When CdI2-type nickel dioxide (+0.8% uniaxial strain along [1-100]) is calculated with r2SCAN+rVV10, the cell volume per atom is 10 Å3/atom.

We ran PET-MAD-S 1.6+D3(BJ) (machine-learned potential) on CS2 in P42/mnm (at 4 GPa) and found that its cell volume per atom is 20 Å3/atom.

When TiIrCu4 in F-43m is calculated with GGA-PBEsol, the VRH Poisson's ratio is 0.341, the polycrystalline longitudinal sound velocity is 5.223 km s⁻¹, the v_t (polycrystal) is 2.569 km s⁻¹ and the θ_D^el is 372.2 K.

We ran HISS on Fr2AsOF5 in I4mm (-2.4% uniaxial strain along [110], other dimensions held) and found that its calculated direct gap E_g,dir is 6.228 eV and its hole effective mass (harmonic mean over directions) is 2.440 m_0.

When Pt4Cu3 in No. 146 (-1.5% uniaxial strain along [1-100]) is calculated with MS-B86bl, the N(E) within ~0.2 eV of E_F is 0.805 states/eV per atom.

When GaAl2P3 in Cc (+1% uniaxial strain along [100]) is calculated with SevenNet-0 (machine-learned potential), the cell volume per atom is 21 Å3/atom.

When Tl2Se in P-3m1 is calculated with r²SCAN, the B_0 is 17 GPa.

When scandium niobate in No. 15 is calculated with SevenNet-0 (machine-learned potential), the cell volume per atom is 11 Å3/atom.

When AuInSn in No. 160 is calculated with r2SCAN+rVV10 (remark: doubtful: it includes the strain energy of another functional's geometry), the E_f is 0.0 eV per atom.

When Ba2SnBi2 in No. 71 is calculated with r²SCAN, the E_f is -0.8 eV per atom.

We ran OFR2 on MnCo7 in No. 139 and found that its N(E) within ~0.2 eV of E_F is 0.966 states/eV per atom, its DOS spin polarization near E_F is -70.64 % and its largest local magnetic moment (spin contribution) is 3.004 Bohr magnetons.

When Y3Rh2NiIn3 in No. 189 is calculated with r²SCAN (remark: doubtful), the N(E) within ~0.2 eV of E_F is 0.541 states/eV per atom.

We ran HSE on CaRuPb2O6 in No. 148 (+1.5% uniaxial strain along [1-100]) and found that its N(E) within ~0.2 eV of E_F is 0.182 states/eV per atom, its DOS spin polarization near E_F is 99.84 % and its largest local magnetic moment (spin contribution) is 1.539 Bohr magnetons.

When LuFeSi in Cmcm is calculated with HSE (remark: doubtful: it relaxed to a cell whose proportions differ from the given one's by over 8%), the E_f is -0.5 eV per atom.

When Ru2Ir9Co in No. 123 (+0.5% biaxial strain in the (100) plane) is calculated with optPBE-vdW (remark: doubtful), the largest local magnetic moment (spin contribution) is 0.572 Bohr magnetons.

We ran MS-PBEl on D019 WCo3 in No. 194 (+2.4% biaxial strain in the (0001) plane) and found that its N(E) within ~0.2 eV of E_F is 0.657 states/eV per atom, its DOS spin polarization near E_F is -2.50 % and its largest local magnetic moment (spin contribution) is 0.467 Bohr magnetons.

We ran GGA-PBEsol on ordered In0.75Ga0.25TaO4 in No. 5 and found that its electron effective mass is 1.02 m_0.

We ran GGA-PBEsol on SrFeRhAs2 in F222 (F222 order) (remark: doubtful: it relaxed to a cell whose proportions differ from the given one's by over 8%) and found that its cell volume per atom is 18 Å3/atom.

We ran HSE on MgMnSe2 in No. 115 (+2% biaxial strain in the (001) plane, other dimensions held) and found that its net magnetic moment μ is 1.2 μB/atom.

When KAgCl3 in No. 167 (-1.6% biaxial strain in the (0001) plane) is calculated with r²SCAN, the cell volume per atom is 25 Å3/atom.

When TlYbF3 in No. 221 is calculated with MS1, the strong-absorption onset (α = 10 μm⁻¹) is 4.910 eV, the R at 589 nm is 7.996 %, the refractive index at 589 nm is 1.788, the Im(ñ) at 589 nm is 0.000, the refractive index at 193 nm is 2.026 and the Im(ñ) at 193 nm is 0.976.

We ran PET-OMat-S (machine-learned potential) on Mn5Fe in No. 8 (+1.6% biaxial strain in the (100) plane) and found that its cell volume per atom is 11 Å3/atom.

We ran MACE-MPA-0 (machine-learned potential) on MgCdZn4O6 in No. 143 (+1.5% biaxial strain in the (0001) plane) and found that its cell volume per atom is 13 Å3/atom.

We ran LDA on Hf2S in P63/mmc (remark: doubtful) and found that its N(E) within ~0.2 eV of E_F is 0.477 states/eV per atom.